Compound, Space group, Method, Formation energy [eV per atom], expt.
B2 TiNi, Pm-3m, optB86b-vdW, -0.37, "formation enthalpy = -15.9 kcal/mol (CsCl type, 298 K)"